First-principles data

| Compound | Case | Functional | Remark | Quadrupole coupling C_Q of ⁷¹Ga [MHz] |
|---|---|---|---|---|
| a-InGaZnO4 (low density, 5.53 g/cc) | Ga atom (bonded to 4 O; 3.00 Å from the defect) at an O vacancy holding one H (charge -1; as H on metal; the missing O was bonded to 2 In and 1 Zn; nearest metals Zn at 1.7 Å, In at 1.7 Å, In at 2.3 Å, Zn at 3.2 Å and In at 3.3 Å) | LAK on r2SCAN geometries | such values missed their lab check; a learned potential made the glass; metals trap two of the electrons, and in HSE06 such forms are almost never as stable as charge +1 | 21.0 |